First-principles data

Crystal, Space group, System, Theory, Remark, Calculated band gap at a rigid opening of 0.25 Å [eV], Calculated band gap at a rigid opening of 0.45 Å [eV], Calculated band gap at a rigid opening of 0.58 Å [eV], Calculated band gap at a rigid opening of 0.65 Å [eV], Calculated band gap at a rigid opening of 0.9 Å [eV], Calculated band gap at a rigid opening of 1.4 Å [eV]
Si, "Fd-3m, no. 227", "decohesion at a (111) layer of beryllium atoms substituting for silicon, Γ_Be = 1.95 nm⁻² (1 per 4 primitive 2D cells), cell charge q = 0, cleaved between atomic planes spaced by 2.36 Å", r²SCAN, on a k-mesh that may miss the band edges, 0.00, 0.00, 0.00, 0.00, 0.00, 0.00